Simulation summary

Within DFT-r2SCAN, a Zn atom (with a share of the trapped electrons; neighbours O at 1.90, 2.00 and 2.01 Å; nearest metal In at 2.60 Å; 2.64 Å from the defect) at interstitial H (charge -1; as a hydroxyl; nearest metals Zn at 2.4 Å, Ga at 2.4 Å, Zn at 2.6 Å, Ga at 2.9 Å and Zn at 3.2 Å) in amorphous multicomponent oxide with In, Ga and Zn cations in a mole ratio of 1:3:6 (remark: not checked against measurements; a learned potential made the glass; it may ionize in a larger cell; metals trap two of the electrons, and in HSE06 such forms are almost never as stable as charge +1; without the cell's charged background, about 0.2 eV higher per unit of positive charge; with the core hole its sign may differ) is found to have an initial-state Zn 1s core-level shift (CLS) from the mean Zn binding energy in the defect-free film of 0.37 eV and an initial-state contribution to the Zn 1s binding energy shift, referenced to the same atom with no defect present of 0.38 eV.

Within r²SCAN+rVV10, an isolated slab with 8 metal-atom layers built from bulk ferroelectric Pca21 ZrO2 in the (011) orientation (polar axis c, with 1 × (O added as a peroxide) on each face per 38 Å² cell, faces named by its polarization as cut) (remark: not checked against measurements; the film left that phase as it relaxed, and what it became depends on the search) is found to have a percentage change from bulk in the separation of cation layers 1 and 2 (labelled from the positively polarised face) of -35.5 %, a percentage change from bulk in the separation of cation layers 2 and 3 (labelled from the positively polarised face) of 39.5 %, a percentage change from bulk in the separation of cation layers 3 and 4 (labelled from the positively polarised face) of -28.4 %, a percentage change from bulk in the separation of cation layers 4 and 5 (labelled from the positively polarised face) of 33.9 %, a percentage change from bulk in the separation of cation layers 5 and 6 (labelled from the positively polarised face) of -28.4 % and a percentage change from bulk in the separation of cation layers 6 and 7 (labelled from the positively polarised face) of 39.5 %.

Within RPBE ΔSCF on r²SCAN+rVV10 geometries, a Cl atom (bonded to Ni and 2 Al of the surface; one of 2 alike) of reacted Cl2 (split into 2 × Cl (on Al and Ni)) on bare NiAl(110) (coverage 1.08 per nm²) (remark: its lab check passed, but had no case like this; other products may be lower) is found to have a Cl 2p3/2 BE (vs. E_F, one-point calibration to experiment) of 198.78 eV.

The complex formed by the H interstitial and N incorporated on the O sublattice in low quartz (silicon dioxide) (charge 0, C1 symmetry, local vibrational mode: the 2nd highest of 3, a bend or wag of H across its bond to N) was studied in HSE06 at r²SCAN's lattice (remark: may lie within the host's longitudinal optical band), where its harmonic vibrational frequency equals 1265 cm-1.

the gas-phase dissociative electron attachment e⁻ + Si(iBu)F3 → Si(iBu)F2 + F⁻ was studied in B2GP-PLYP-D3(BJ)//ωB97X-D3(BJ) (remark: not checked against measurements), where its thermodynamic threshold (T = 0 K) equals 3.64 eV.

Within DD-r²SCAN, Os incorporated on the Hf sublattice in monoclinic hafnium dioxide (net spin 1 μB at charge -1 and 0 μB at charge -2) (remark: such values missed their lab check) is found to have a relaxation energy in charge state -1, from the equilibrium geometry of charge state -2 of 1.20 eV, a Huang–Rhys factor on the q = -1 potential energy surface, starting from the q = -2 structure of 39, a ħΩ (charge -1, -1/-2 configuration coordinate) of 26 meV, a relaxation energy in charge state -2, from the equilibrium geometry of charge state -1 of 1.00 eV, a Huang–Rhys factor on the q = -2 potential energy surface, starting from the q = -1 structure of 36 and a ħΩ (charge -2, -1/-2 configuration coordinate) of 22 meV.

Within r²SCAN+rVV10, polar orthorhombic (Pca21) HfO2 with Mg on 3.12% of the cation sites and compensating vacancies on 1.56% of the O sites ((001) film at +3% biaxial strain, one quasi-random Hf31MgO63 cell, uniform polarization reversal with the polar and spacer layers swapping roles) (remark: not checked against measurements; the path passes a structure below both polar states) is found to have a polarization switching barrier of 8.5 meV per formula unit.

An H atom (neighbours Zn at 1.75 Å (which has 3 O), In at 1.93 Å (5 O); nearest O at 2.72 and 2.92 Å) at an O vacancy holding one H (charge +1; as H on metal; the missing O was bonded to 2 In and 2 Zn; nearest metals In at 2.1 Å, Zn at 2.2 Å, In at 2.5 Å, Zn at 2.7 Å and Zn at 2.7 Å) in amorphous In-Zn mixed oxide with a molar In-to-Zn ratio of 1:3 was studied in HSE06 on r²SCAN geometries (remark: such values missed their lab check, which had only other elements; a learned potential made the glass), where its ²H quadrupole coupling constant C_Q equals 0.042 MHz and its electric field gradient asymmetry parameter equals 0.60.

a coherently strained V film on clean Ti-terminated TiN(111) was studied in RPBE (remark: the same calculation in r2SCAN+rVV10 missed its lab check on wetting; the slab's magnetism may be an artefact), where its incremental formation energy per atom of layer 1 vs. unstrained bulk metal (negative values indicate wetting) equals 0.39 eV, its formation energy per atom of monolayer 2 relative to the unstrained bulk metal equals 0.01 eV, its formation energy per atom of monolayer 3 relative to the unstrained bulk metal equals 0.25 eV, its change in surface energy on adding the first monolayer, relative to the bulk metal equals 0.81 J/m² and its energy released per atom on forming the first monolayer from free gas-phase atoms (positive if exothermic) equals 4.45 eV.

the vapor-phase ligand metathesis of MoO2F2 with Si2H6 giving MoH(O)2F and SiH3SiH2F was studied in ωB97M-V//ωB97X-D3(BJ) (remark: not checked against measurements), where its H(TS) − H(separated reactants) at 298 K on the singlet (S = 0) surface equals 68.0 kJ/mol.

Within TASK on r²SCAN geometries, InAs (F-43m) with C on 6.25% of the As sites (1.1×10²¹ cm⁻³) (periodic array of neutral dopants, at the undoped r2SCAN+rVV10 lattice, no spin-orbit coupling) (remark: the same calculation in HSE06 missed its lab check) is found to have a theoretical band gap change of the undoped host at the same hole concentration in a jellium background of 0.024 eV, a blue shift of the absorption edge of the undoped host at the same hole concentration in jellium of 0.596 eV, an optical effective mass m*_opt of the dopant-free host with as many holes and a uniform neutralizing background of 0.490 m0 and an unscreened plasma energy of the pristine host with as many holes and a uniform compensating background charge of 1.77 eV.

the gas-phase dissociative ionization e⁻ + LaCl3(NCMe) → LaCl2(NCMe)⁺ + Cl + 2 e⁻ (NCMe: acetonitrile) was studied in r²SCAN-D4//ωB97X-D3(BJ) (remark: not checked against measurements), where its thermodynamic threshold (T = 0 K) equals 10.37 eV.